Computed values

Calculations on TaZrHfTe$_{6}$ (Cm, #8) with r²SCAN yield a density of states within about 0.2 eV of the Fermi level of 0.426 states/eV per atom.
Calculations on Al$_{3}$NiHf$_{2}$ (R$\bar{3}$m, #166) with TM yield a volume of 16 Å³/atom.